optB88-vdW//rev-vdW-DF2 run on the reaction cyclo[C(C(C)(CH))CHCHC(CH2)CHCH]* → cyclo[C(C(C)2)CHCHC(CH2)CHCH]* + H* on Ru(0001) (remark: the same calculation in rev-vdW-DF2 missed its lab check) finished: activation barrier relative to the adsorbed reactant = 0.54 eV